First-principles data

## the gas-phase dissociative electron attachment e⁻ + CHF=CH → C2HF + H⁻, parent molecule: 2-fluorovinyl radical
ωB97M-V//ωB97X-D3(BJ) results
remark: not checked against measurements
thermochemical reaction threshold ΔE(0 K): 1.28 eV

## amorphous oxide of In and Zn in the atomic ratio 1:5, O atom (bonded to 5 Zn; 2.96 Å from the defect) at interstitial H (charge +1; as a hydroxyl; nearest metals Zn at 2.4 Å, Zn at 2.5 Å, Zn at 2.5 Å, Zn at 2.6 Å and Zn at 2.7 Å)
r2SCAN results
remark: such values missed their lab check; a learned potential made the glass; includes a lasting rearrangement of the glass
NQCC C_Q for ¹⁷O: -1.80 MHz
EFG asymmetry parameter η: 0.32

## gas-phase abstraction Ir(MeCp)(chd) + OH → Ir(cyclo[C(CH2)CHCHCHCH])(chd) + H2O, chd: 1,3-cyclohexadiene
ωB97X-D3(BJ) results
entropy of activation at 298 K and 1 bar (doublet pathway, from separated reactants): -128.0 J/(mol K)
ΔZPVE from the separated reactants to the doublet TS: -3.0 kJ mol⁻¹

## C_Ti defect at a depth of 4.5 Å in Si-terminated C49-TiSi2(021), axes a < c < b, C relaxes off the site
RPBE on rescaled rev-vdW-DF2 geometries results
remark: the same calculation in rev-vdW-DF2 missed its lab check on pure metals; the real surface would probably be partly covered by its own adatoms
energy cost of replacing one titanium atom by carbon, relative to gaseous CH4 less 2 H2 and to solid titanium: 5.79 eV

## the gas-phase ligand exchange WH2Cp2 + AlCl3 → WH2CpCl + AlCpCl2
PBE0-D3(BJ)//ωB97X-D3(BJ) results
remark: not checked against measurements
ΔH of reaction at 298 K: 166.9 kJ mol⁻¹

## (111) CdF2, reaction Cd* + F* + CH3COOH(g) → Cd(CH3COO)* + HF(g) at a top Cd atom (originally bonded to 7 F), surface unit cell of 1.50 nm²
RPBE//r²SCAN+rVV10 results
remark: not checked against measurements
ligand-uptake reaction energy: 0.21 eV

## gas-phase dissociative ionization e⁻ + Pd(acac)2 → Pd(acac)⁺ + acac + 2 e⁻, acac: acetylacetonato
ωB97M-V//ωB97X-D3(BJ) results
remark: not checked against measurements
thermochemical reaction threshold ΔE(0 K): 10.97 eV

## gallium nitride GaN, Rh-on-Ga substitution
r²SCAN with HSE06 band edges results
highest stable defect charge state: 2 e
lowest stable charge state: -1 e

## ordered Sc0.125Al0.875N (space group Cm, #8), Hf-on-Al substitution, ordered compound, not a random alloy, Wyckoff site 2a, 4 × N at d_avg = 1.91 Å
DD-RSH-CAM results
remark: a lower state may be missing; this method missed its lab check on levels
luminescence band width at 300 K for capture of a hole by the defect with charge 0: 0.67 eV

## InGaZnO4 (amorphous, quench rate = 270 K/ps), Ga atom (bonded to 4 O; 3.49 Å from the defect) at interstitial H (charge -1; as H on metal; nearest metals Zn at 1.7 Å, In at 1.8 Å, Zn at 2.9 Å, Ga at 3.2 Å and In at 3.4 Å)
r2SCAN results
remark: such values missed their lab check; a learned potential made the glass; usually not the lowest form at this charge; includes a lasting rearrangement of the glass; the sign means little, as η is near 1
quadrupole interaction constant C_Q of the ⁷¹Ga nucleus: 10.5 MHz
EFG asymmetry parameter η: 0.97

## SiCl3CH3* on mixed Ru/Si-terminated RuSi(110) (CsCl structure)
rev-vdW-DF2 results
smallest bond length between Cl of the adsorbate and Ru of the surface: 2.81 Å
internal C-H bond length of the adsorbate: 1.10 Å
internal C-Si bond length of the adsorbate: 1.84 Å
r_max(Si–Cl), adsorbate-internal bonds: 2.08 Å

## amorphous mixed oxide of indium, gallium and zinc in the atomic proportions 2:1:2, Zn atom (bonded to 4 O at 1.93 to 2.08 Å), defect-free quenched configuration #4
HSE06 on r²SCAN geometries results
remark: such values missed their lab check; a learned potential made the glass; the sign means little, as η is near 1
⁶⁷Zn NMR quadrupolar coupling parameter C_Q: 23.0 MHz

## bare anatase TiO2(101), surface Ti atom (bonded to 5 O, and to Cl of the adsorbate; 0.7 Å below the adsorbate-free surface's top heavy atom) beside intact adsorbed MoO2Cl2, coverage 0.86 per nm²
HSE06 ΔSCF on r²SCAN+rVV10 geometries results
remark: its lab check passed, but had no case like this; partly dissociated, with a bond stretched by over 18%; less sure for a transition metal in a compound
Ti 2p3/2 binding energy shift relative to the substrate peak: 0.14 eV

## indium phosphide InP, complex of an In vacancy defect and a Si-on-In substitution, charge -2, Cs symmetry, local vibrational mode: the 6th highest of 6 found about its light atoms, in a phonon gap
r2SCAN results
remark: its lab check passed, but had no case like this; further local modes may be missing
harmonic wavenumber ν̃: 202 1/cm
ω_harm (defect ²⁸Si → ³⁰Si): 200 1/cm

## PO adsorbed on Si-terminated CoSi2(111)
optB88-vdW//rev-vdW-DF2 results
remark: the same calculation in rev-vdW-DF2 missed its lab check
reaction energy to form it from the gases H2O, PH3 and H2: -1.25 eV

## Ag (space group Fm-3m), Mg on Ag's site at the intrinsic stacking fault on (111)
r²SCAN (VASP) results
remark: not checked against measurements
E_seg at the site nearest the fault plane, negative for binding: -0.011 eV

## ordered Hf0.5Zr0.5O2 (space group Pc, #7), F-on-O substitution, polar orthorhombic phase, Hf and Zr in alternate (001) planes, charge 0, spin 1/2, on the O site with 1 Hf and 2 Zr at a mean 2.11 Å, about C1 symmetry, nucleus: O with 2 Zr at 2.01 to 2.21 Å and 1 Hf at 2.09 Å, 2.21 Å from the atom with the most spin
r²SCAN on HSE06 geometries results
¹⁷O CQ: 1.44 MHz
spin density integrated over the atom's Voronoi cell: 0.052 electrons

## SiOCH model surface of methylated a-SiO2 (2.8 Si-CH3/nm², 1.4 OH/nm²), reaction O-H* + HBpin → O-B(pin)* + H2 (HBpin = pinacolborane), 1.45 nm² surface unit cell
optB88-vdW//r²SCAN+rVV10 results
remark: not checked against measurements; one patch of a glass that a learned potential made; the slab may have a lower form
reaction energy to the adsorbed products, relative to the separated reactants: -1.47 eV
reaction energy from the separated reactants to the separated products: -1.34 eV
energy required to desorb the gaseous product: 0.13 eV

## one Ag atom on free-standing graphene with a single C vacancy
HSE06+rVV10 on r²SCAN+rVV10 geometries results
remark: the same calculation in r2SCAN+rVV10 missed its lab check
adsorption energy at the most stable site, relative to the isolated atom (positive = bound): 1.82 eV
energy of the transition state for crossing the sheet, with the free atom as zero: 1.22 eV
energy relative to an adatom on the pristine sheet at its deepest site: -1.65 eV
transition-state energy of through-layer migration, adatom on the pristine layer as reference: 1.40 eV

## near-interface O vacancy with added NH, for a-HfO2 on a-In2O3, depth in a-In2O3 = 6.5 Å, relative to interface 1
r2SCAN results
remark: one site in one model; a lower structure may be missing; not checked against measurements
energy released on capture of a gas-phase NH radical (EF = E_VBM + Eg in amorphous In2O3): 3.75 eV

## free pair of neutral boron and mercury atoms, lowest-energy state found, ratio of the interatomic potential to the unscreened nuclear repulsion
scalar-relativistic r²SCAN results
remark: not checked against measurements
φ(r = 1.1 Å): 0.00610
φ(r = 1.2 Å): 0.00423
φ(r = 1.3 Å): 0.00290
φ(r = 1.4 Å): 0.00193
φ(r = 1.5 Å): 0.00124
φ(r = 1.6 Å): 0.000741

## hydroxylated monoclinic ZrO2(-111), with 4.5 bridging OH per nm², reaction Ru(tmm)(CO)3 → Ru(tmm)(CO)2* + CO (Ru(tmm)(CO)3 = tricarbonyl(trimethylenemethane)ruthenium) at a full inhibitor layer of aniline (bound by aniline + OH* → C6H6N* + H2O; 2.3 per nm²), less one molecule per cell,, 1.33 nm² cell, gas at 10 Pa
transition-state theory on ωB97M-V//r²SCAN+rVV10 results
remark: not checked against measurements; an unconfirmed saddle; with estimated vibrations
log10(r_net / s⁻¹) per site at 150 °C, competing reactions neglected: -9.2
log10(r_net / s⁻¹) per site at 250 °C, competing reactions neglected: -7.3
log10(r_net / s⁻¹) per site at 350 °C, competing reactions neglected: -6.1

## the reaction Ru(Me-amd)2(CO)2* → Ru(Me-amd)2(CO)* + CO* on Ru(0001), Me-amd: N,N'-dimethylacetamidinate
harmonic transition-state theory on optB88-vdW//rev-vdW-DF2 results
remark: the same calculation in rev-vdW-DF2 missed its lab check on barriers
log10 of the forward rate coefficient in s⁻¹ at 200 °C: 8.3
log10 of the forward rate coefficient in s⁻¹ at 300 °C: 9.0
log10 of the forward rate coefficient in s⁻¹ at 400 °C: 9.5
lg(k_rev/s⁻¹) at 300 °C, site-normalised, unit coverages: -2.0
log10 of the reaction probability per incident gas molecule at 300 °C: 0.0

## interstitial H near the interface of Si3N4 on Si(001), 1.0 Å into the Si from interface 1, bonded to 1 N at charge +1, bonded to 1 Si at charge -1
r2SCAN results
remark: one site in one model; shallow levels aren't counted
stable defect charge at EF − EV = 0, with EV that of Si: 1 e
stable defect charge at the n-type limit of the Si gap (EF = E_CBM): -1 e